Calculated properties

HSE06 on r²SCAN geometries gives heavily Ti-doped In$_{2}$O$_{3}$ (Ia-3) with 3.12% substitution on the In sublattice (9.5×10²⁰ cm⁻³) (charge-neutral periodic doping, site bonded to 6 oxygen atoms, cell fixed to the undoped r2SCAN lattice, dopant site symmetry 2, no spin-orbit interaction) (remark: this method missed its lab check; another form is close in energy, and other methods may prefer it) a calculated electron-induced band gap change in the pristine host (jellium model, equal carrier density) of -0.108 eV, an optical band gap widening (undoped host, same electron concentration, jellium background) of 1.134 eV, an optical mass of the pristine host at the same free-electron density with compensating jellium of 0.368 m_0 and an unscreened Drude plasma energy with the dopants replaced by jellium at the same free-electron density of 1.89 eV.

HSE06 on r²SCAN+rVV10 geometries gives P-doped 2H-MoS$_{2}$ (P63/mmc, 6.25% of S sites substituted, 2.3×10²¹ cm⁻³) (layered bulk, neutral dopants in a periodic supercell, undoped r2SCAN+rVV10 lattice parameters, without SOC) (remark: this method missed its lab check) a calculated E$_{g}$(charged) − E$_{g}$(neutral) for the undoped host with as many holes in jellium of -0.072 eV, a m*$_{h}$,opt of the undoped host at matched carrier density with jellium compensation of 0.862 m_0 and an unscreened plasma energy of the pristine host with as many holes and a uniform compensating background charge of 1.92 eV.

TASK on r²SCAN geometries predicts that ZnO (P63mc) with Hf on 6.25% of the Zn sites (2.6×10²¹ cm⁻³) (periodic array of neutral dopants, at the undoped r2SCAN lattice, no spin-orbit coupling) (remark: the same calculation in HSE06 missed its lab check) has a calculated electron-induced band gap change in the pristine host (jellium model, equal carrier density) of -0.279 eV, an optical band gap widening (undoped host, same electron concentration, jellium background) of 2.518 eV, an optical mass of the pristine host at the same free-electron density with compensating jellium of 0.665 m_0 and an unscreened Drude plasma energy with the dopants replaced by jellium at the same free-electron density of 3.31 eV.

TASK on r²SCAN geometries predicts that β-Ga2O3 (C2/m) with F on 1.11% of the O sites (6.3×10²⁰ cm⁻³) (periodic array of neutral dopants, site beside 3 Ga (1 of them tetrahedral), at the undoped r2SCAN lattice, site symmetry m, no spin-orbit coupling) (remark: the same calculation in HSE06 missed its lab check; another form is close in energy, and other methods may prefer it) has a calculated electron-induced band gap change in the pristine host (jellium model, equal carrier density) of -0.024 eV, an optical band gap widening (undoped host, same electron concentration, jellium background) of 0.761 eV, an optical mass of the pristine host at the same free-electron density with compensating jellium of 0.405 m_0 and an unscreened Drude plasma energy with the dopants replaced by jellium at the same free-electron density of 1.47 eV.

LAK on r²SCAN geometries predicts that InGaZnO$_{4}$:Zr (R3m, 11.1% substitution on the Ga site, [Zr] = 1.4×10²¹ cm⁻³) (crystal with separate Ga and Zn layers, neutral dopants in a periodic supercell, undoped r2SCAN lattice parameters, without SOC) (remark: the same calculation in HSE06 missed its lab check) has a calculated electron-induced band gap change in the pristine host (jellium model, equal carrier density) of 0.017 eV, an optical band gap widening (undoped host, same electron concentration, jellium background) of 1.343 eV, an optical mass of the pristine host at the same free-electron density with compensating jellium of 0.465 m_0 and an unscreened Drude plasma energy with the dopants replaced by jellium at the same free-electron density of 2.01 eV.

r2SCAN predicts that Be-doped InAs (F-43m, 6.6×10²⁰ cm⁻³, 3.7% of In sites substituted) (neutral dopants in a periodic supercell, lattice constants fixed at the undoped r2SCAN+rVV10 values, without SOC) (remark: the same calculation in HSE06 missed its lab check) has a calculated E$_{g}$(charged) − E$_{g}$(neutral) for the undoped host with as many holes in jellium of 0.012 eV, an optical band gap widening (undoped host, same hole concentration, jellium background) of 0.442 eV, a m*$_{h}$,opt of the undoped host at matched carrier density with jellium compensation of 0.482 m_0 and an unscreened plasma energy of the pristine host with as many holes and a uniform compensating background charge of 1.37 eV.

r2SCAN gives SiGe (F-43m) with In on 3.7% of the Si sites (8.7×10²⁰ cm⁻³) (ordered alloy, periodic array of neutral dopants, at the undoped r2SCAN lattice, no spin-orbit coupling) (remark: the same calculation in HSE06 missed its lab check) a calculated E$_{g}$(charged) − E$_{g}$(neutral) for the undoped host with as many holes in jellium of 0.019 eV, a m*$_{h}$,opt of the undoped host at matched carrier density with jellium compensation of 0.326 m_0 and an unscreened plasma energy of the pristine host with as many holes and a uniform compensating background charge of 1.92 eV.

TASK on r²SCAN geometries gives rhombohedral (R3m) InGaZnO$_{4}$ in which 6.25% of the In is replaced by Ta ([Ta] = 7.7×10²⁰ cm⁻³) (crystal with separate Ga and Zn layers, neutral dopants in a periodic supercell, undoped r2SCAN lattice parameters, without SOC) (remark: the same calculation in HSE06 missed its lab check) a calculated electron-induced band gap change in the pristine host (jellium model, equal carrier density) of -0.039 eV, an optical band gap widening (undoped host, same electron concentration, jellium background) of 1.337 eV, an optical mass of the pristine host at the same free-electron density with compensating jellium of 0.503 m_0 and an unscreened Drude plasma energy with the dopants replaced by jellium at the same free-electron density of 2.05 eV.

TASK on r²SCAN geometries gives GaAs (F-43m) with a substitutional sulfur concentration of 1.4×10²¹ cm⁻³ (6.25% of the arsenic sublattice) (neutral dopants arranged periodically, fixed undoped r2SCAN cell, without spin-orbit interaction) (remark: the same calculation in HSE06 missed its lab check) a calculated electron-induced band gap change in the pristine host (jellium model, equal carrier density) of -0.020 eV.

TASK on r²SCAN+rVV10 geometries predicts that Ta-substituted 2H-WSe$_{2}$ (P63/mmc, 2% of W replaced, N_Ta = 3.2×10²⁰ cm⁻³) (layered bulk, neutral dopants in a periodic supercell, undoped r2SCAN+rVV10 lattice parameters, without SOC) (remark: the same calculation in HSE06 missed its lab check) has a calculated E$_{g}$(charged) − E$_{g}$(neutral) for the undoped host with as many holes in jellium of 0.002 eV.

r2SCAN gives silicon (space group Fd-3m) substitutionally doped with boron to 7.7×10²⁰ atoms/cm³ (1.56 atomic percent) (neutral dopants arranged periodically, fixed undoped r2SCAN cell, without spin-orbit interaction) (remark: the same calculation in HSE06 missed its lab check) a calculated E$_{g}$(charged) − E$_{g}$(neutral) for the undoped host with as many holes in jellium of 0.016 eV, a m*$_{h}$,opt of the undoped host at matched carrier density with jellium compensation of 0.366 m_0 and an unscreened plasma energy of the pristine host with as many holes and a uniform compensating background charge of 1.71 eV.

r2SCAN gives Si-doped GaN (P63mc, 1.39% of Ga sites substituted, 6.1×10²⁰ cm⁻³) (neutral dopants arranged periodically, fixed undoped r2SCAN cell, without spin-orbit interaction) (remark: the same calculation in HSE06 missed its lab check) a calculated electron-induced band gap change in the pristine host (jellium model, equal carrier density) of -0.012 eV, an optical band gap widening (undoped host, same electron concentration, jellium background) of 1.079 eV, an optical mass of the pristine host at the same free-electron density with compensating jellium of 0.370 m_0 and an unscreened Drude plasma energy with the dopants replaced by jellium at the same free-electron density of 1.51 eV.